{"compound": "Ni3Fe(100) surface", "space_group": "I4/mmm", "system": "5.2-Å-thick slab", "method": "GGA-PBEsol", "density of states within about 0.2 eV of the Fermi energy [states/eV per atom]": 1.165, "spin polarisation of the electronic states near the Fermi level [%]": -72.10, "highest spin moment of any atom [Bohr magnetons]": 2.974}
{"compound": "MgIn(110) surface", "space_group": "P4/mmm", "system": "14.0-Å-thick slab", "method": "PBE+D3(BJ)", "density of states within about 0.2 eV of the Fermi energy [states/eV per atom]": 0.458}
{"compound": "2H-tantalum disulfide", "system": "2D form, number of layers: 1", "method": "GGA-PBEsol", "density of states within about 0.2 eV of the Fermi energy [states/eV per atom]": 0.741}
{"compound": "FeB-type titanium monosilicide(100) surface", "space_group": "Pnma", "system": "6.5-Å-thick slab", "method": "DFT-LDA", "remark": "doubtful", "density of states within about 0.2 eV of the Fermi energy [states/eV per atom]": 0.628}
{"compound": "TaNbC2(11-20) surface", "space_group": "P-6m2", "system": "6.2-Å-thick slab", "method": "GGA-PBE", "density of states within about 0.2 eV of the Fermi energy [states/eV per atom]": 0.613}
{"compound": "NaGa4", "system": "thin film exposing the (100) face, thickness of about 8 Å, with substitution of the outermost Ga by Si", "method": "r²SCAN", "remark": "doubtful", "density of states within about 0.2 eV of the Fermi energy [states/eV per atom]": 0.279}
{"compound": "AlN", "system": "(001) film, about 10 Å thick, with B for the outermost Al", "method": "LDA (VWN)", "density of states within about 0.2 eV of the Fermi energy [states/eV per atom]": 0.103}
{"compound": "CoNi2Si6", "space_group": "I4/mmm", "method": "GGA-PBE", "density of states within about 0.2 eV of the Fermi energy [states/eV per atom]": 0.150}
{"compound": "fcc ruthenium(001) surface", "system": "9.5-Å-thick slab", "method": "GGA-PBEsol", "density of states within about 0.2 eV of the Fermi energy [states/eV per atom]": 1.514}
{"compound": "LaH2", "system": "(111) film, about 10 Å thick", "method": "GGA-PBEsol", "density of states within about 0.2 eV of the Fermi energy [states/eV per atom]": 0.220}
{"compound": "Cu3Sn(100) surface", "space_group": "Pmmn", "system": "8.7-Å-thick slab", "method": "DFT-LDA", "density of states within about 0.2 eV of the Fermi energy [states/eV per atom]": 0.309}
{"compound": "TiAl4", "space_group": "R-3m", "system": "(11-20) surface, 4.4 Å film", "method": "GGA-PBE", "density of states within about 0.2 eV of the Fermi energy [states/eV per atom]": 0.724}
{"compound": "HfZrN2(010) surface", "space_group": "C2/m", "system": "8.1-Å-thick slab", "method": "PW91", "remark": "doubtful", "density of states within about 0.2 eV of the Fermi energy [states/eV per atom]": 0.596}
{"compound": "Li2AgSn2(001) surface", "space_group": "I4_1/amd", "system": "14.9-Å-thick slab", "method": "WC", "density of states within about 0.2 eV of the Fermi energy [states/eV per atom]": 0.436}
{"compound": "PtGe2", "space_group": "Pnnm", "system": "(010) surface, 15.7 Å film", "method": "GGA-PBE", "density of states within about 0.2 eV of the Fermi energy [states/eV per atom]": 0.451}
{"compound": "CuSnO2", "space_group": "P4mm", "system": "2D form, 3-layer", "method": "PBE+D3", "remark": "doubtful", "density of states within about 0.2 eV of the Fermi energy [states/eV per atom]": 0.370}